Compound	Space group	Method	Formation energy from the elements [eV atom⁻¹]
Co1 Li2 O4 Ti1	P2/m	PBEsol	-2.17